Within r2SCAN+SOC, a neutral Zn vacancy (5-fold site) in Y2AuZn5 (P21/m) (32-atom cell, from the pure elements) (remark: doubtful: it includes the strain energy of another functional's geometry) is found to have a defect formation energy of 1.26 eV. Cd$_\text{Zn}$ in Ir$_{3}$ZnGa$_{2}$ intermetallic (P4/mmm) (1 out of 4) was studied in r²SCAN, where its lattice parameter a equals 3.028 Å, its lattice parameter c equals 9.134 Å, its ⟨d⟩ from the doped site to its 8 NNs equals 2.716 Å and its lattice volume change on a per-atom basis equals 1.981 %. TaPd6Cu5 (Cmmm) was studied in PET-OMAD-S (machine-learned potential), where its minimum optical phonon frequency ω$_{min}$ at the Γ point (imaginary modes negative) equals 98.15 cm⁻¹. Within mBEEF, a (10$\bar{1}$0)-oriented surface of PtAgBi$_{2}$ intermetallic (P$\bar{3}$m1) (film 7.7 angstroms in thickness) (remark: doubtful) is found to have a work function Φ of 4.36 eV. Within r²SCAN, ScAl5As5Se (P1) is found to have a formation energy of -0.54 eV/atom. Within r²SCAN, SrCuO6I (P312) is found to have a magnetization M of 0.22 μB per atom. Zr$_\text{Ti}$ (site 2 of 2) in HfTi$_{2}$RuO$_{8}$ (hafnium titanium ruthenium oxide) (Pmmm) (1 out of 6) was studied in PBEsol (remark: not the ground state; doubtful: the cell isn't fully relaxed), where its near-Fermi-level density of states (DOS, window half-width ≈ 0.4 eV) equals 0.271 states/eV per atom, its spin polarization near E$_{F}$ equals -57.38 %, its total spin moment m$_{s}$ of the cell equals 5.905 μB and its highest spin moment of any atom equals 1.174 μB. Ru$_{7}$CoAl$_{8}$ intermetallic (Cmmm) was studied in r²SCAN, where its near-Fermi-level density of states (DOS, window half-width ≈ 0.4 eV) equals 0.696 states/eV per atom. Neutral V$_\text{Hf}$ (site 4 of 4) in Hf$_{5}$ZrTi$_{2}$N$_{4}$ (hafnium zirconium titanium nitride) (P1) (36-site supercell, all Δμ = 0 relative to the elemental phases) was studied in PBEsol, where its defect formation energy equals 4.17 eV. Fe$_\text{Ta}$ in TaMoS$_{4}$ (tantalum molybdenum sulfide) (R3m) (1 out of 4) was studied in r²SCAN (remark: doubtful: it includes the strain energy of another functional's geometry), where its ΔE$_{sub}$ equals 2.29 eV. Within r²SCAN, the (0001) surface plane of ErH₃O₃ (No. 176) (3.5 Å film) (remark: not the ground state; doubtful: the reference from which the result counts may be unsound) is found to have a surface energy σ of 0.16 J m-2. Within PET-OMat-S (machine-learned potential), neutral V$_\text{La}$ in lanthanum yttriate (LaYO$_{3}$) (P$\bar{6}$m2) (45-site supercell, all Δμ = 0 relative to the elemental phases) is found to have a defect formation energy of 9.55 eV.